Calculated properties

compound  symmetry  theory  remark  energy of mixing from LiGaSe2 and LiAlSe2 in the P-4m2 structure [meV/atom]
Li2AlGaSe4  P-42m  optB88-vdW  doubtful: it includes the strain energy of another functional's geometry  0.310